DFT results

Pd₈AgSr₇F₄₈ (#2) by r²SCAN (remark: the magnetic order is undecided) => maximum local moment m_max 0.54 μ_B, saturation magnetic polarisation Js 0.01 T
GeIr₂O₆ (#113) by r²SCAN => maximum local moment m_max 0.31 μ_B, saturation magnetic polarisation Js 0.00 T, Fermi-level spin polarization magnitude 0.00 %, FM stabilisation energy against the most favourable competing order -13 meV per magnetic atom
UCu₁₆Gd₇O₃₂ (#3) by r2SCAN+U (remark: the magnetic order is undecided) => maximum local moment m_max 6.90 μ_B, saturation magnetic polarisation Js 0.60 T, FM stabilisation energy against the most favourable competing order 0.0 meV per magnetic atom
PdFe₅ (#65) by r²SCAN => maximum local moment m_max 3.13 μ_B, saturation magnetic polarisation Js 2.26 T, Fermi-level spin polarization magnitude 55 %, FM stabilisation energy against the most favourable competing order 95 meV per magnetic atom
MnFeNi4Rh2 (P4mm) by r²SCAN => maximum local moment m_max 3.61 μ_B, saturation magnetic polarisation Js 1.27 T, Fermi-level spin polarization magnitude 11 %, FM stabilisation energy against the most favourable competing order 17 meV per magnetic atom
FeAlO3 (C2/m) by r2SCAN+U => maximum local moment m_max 3.99 μ_B, saturation magnetic polarisation Js 0.00 T, FM stabilisation energy against the most favourable competing order -17 meV per magnetic atom; vs lab value: FeAlO3 (orthorhombic, Pna21): saturation moment per atom 0.08 μB (powder, approximate, spontaneous magnetization per Fe)
CoMn₁₅Ca₈P₁₆ (#1) by r²SCAN => maximum local moment m_max 3.87 μ_B, saturation magnetic polarisation Js 0.03 T
zinc-blende MnSe by HSE => maximum local moment m_max 4.40 μ_B, saturation magnetic polarisation Js 0.00 T, FM stabilisation energy against the most favourable competing order -83 meV per magnetic atom
FeBi₃Sr₂O₁₂ (#162) by HSE => maximum local moment m_max 2.64 μ_B, saturation magnetic polarisation Js 0.00 T, FM stabilisation energy against the most favourable competing order -2 meV per magnetic atom
CoTiGe (#216) by r²SCAN (remark: the magnetic order is undecided) => maximum local moment m_max 0.45 μ_B, saturation magnetic polarisation Js 0.26 T, Fermi-level spin polarization magnitude 89 %, FM stabilisation energy against the most favourable competing order 3 meV per magnetic atom
CuTi₃C₂ MAX phase by r²SCAN (remark: the magnetic order is undecided) => maximum local moment m_max 0.10 μ_B, saturation magnetic polarisation Js 0.10 T, Fermi-level spin polarization magnitude 36 %, FM stabilisation energy against the most favourable competing order 3 meV per magnetic atom
V₁₆SnS₂₄ (#162) by r²SCAN (remark: the magnetic order is undecided) => maximum local moment m_max 2.03 μ_B, saturation magnetic polarisation Js 0.06 T, Fermi-level spin polarization magnitude 38 %